Calculated properties

## B in the Ge dangling-bond site backed by two Ge and one O, near the interface between GeO₂ and Ge(001), at a depth of 0.8 Å in the Ge from interface 1
DFT-HSE06 results
remark: one site in one model; not checked against measurements
passivation reaction energy (negative if exothermic) exchanging atoms with α-rhombohedral B and Ge (Fermi level at mid-gap of Ge): -0.74 eV